{"compound": "Ca2Ir3ZnSi4", "space_group": "P-4m2", "method": "DFT-r2SCAN", "resistivity–mean free path product along the worst axis [×10⁻¹⁶ Ω m²]": 27.5}
{"compound": "Hf2N4ScTi", "space_group": "P2/m, No. 10", "method": "DFT-r2SCAN", "resistivity–mean free path product along the worst axis [×10⁻¹⁶ Ω m²]": 15.3}
{"compound": "AgGa3Y2", "space_group": "Fmmm, No. 69", "method": "DFT-r2SCAN", "resistivity–mean free path product along the worst axis [×10⁻¹⁶ Ω m²]": 21.2}
{"compound": "Mg2Pd3Sb2", "space_group": "R3m, No. 160", "method": "DFT-r2SCAN", "resistivity–mean free path product along the worst axis [×10⁻¹⁶ Ω m²]": 14.0}
{"compound": "Sc2TiZn6", "space_group": "P6/mmm, No. 191", "method": "DFT-r2SCAN", "resistivity–mean free path product along the worst axis [×10⁻¹⁶ Ω m²]": 18.1, "transport spin polarisation [%]": -24}
{"compound": "Mn8Ru3Ta", "space_group": "P3m1, No. 156", "method": "DFT-r2SCAN", "resistivity–mean free path product along the worst axis [×10⁻¹⁶ Ω m²]": 74.6}
{"compound": "CoIr2Si", "space_group": "Cmcm, No. 63", "method": "DFT-r2SCAN", "resistivity–mean free path product along the worst axis [×10⁻¹⁶ Ω m²]": 24.9, "transport spin polarisation [%]": 47}
{"compound": "InPd2Yb2", "space_group": "P4/mbm, No. 127", "method": "DFT-r2SCAN", "resistivity–mean free path product along the worst axis [×10⁻¹⁶ Ω m²]": 19.7}
{"compound": "CuIrTi", "space_group": "Cmcm, No. 63", "method": "DFT-r2SCAN", "resistivity–mean free path product along the worst axis [×10⁻¹⁶ Ω m²]": 17.3}
{"compound": "Ca3In3IrSn2", "space_group": "P-62m, No. 189", "method": "DFT-r2SCAN", "resistivity–mean free path product along the worst axis [×10⁻¹⁶ Ω m²]": 20.0}
{"compound": "MgRh2B", "space_group": "Pmma", "method": "DFT-r2SCAN", "resistivity–mean free path product along the worst axis [×10⁻¹⁶ Ω m²]": 16.1}
{"compound": "CoFe2Ni3", "space_group": "Cmmm, No. 65", "method": "DFT-r2SCAN", "resistivity–mean free path product along the worst axis [×10⁻¹⁶ Ω m²]": 10.4, "transport spin polarisation [%]": 71}
{"compound": "AlRh2Zr", "space_group": "P4/mmm, No. 123", "method": "DFT-r2SCAN", "resistivity–mean free path product along the worst axis [×10⁻¹⁶ Ω m²]": 12.4}
{"compound": "TiNb2Si6", "space_group": "C222", "method": "DFT-r2SCAN", "resistivity–mean free path product along the worst axis [×10⁻¹⁶ Ω m²]": 24.4}
{"compound": "Y6CoSn2", "space_group": "Imm2", "method": "DFT-r2SCAN", "resistivity–mean free path product along the worst axis [×10⁻¹⁶ Ω m²]": 149, "transport spin polarisation [%]": -14}
{"compound": "MgNi2Zr2", "space_group": "P4/mbm, No. 127", "method": "DFT-r2SCAN", "resistivity–mean free path product along the worst axis [×10⁻¹⁶ Ω m²]": 20.7}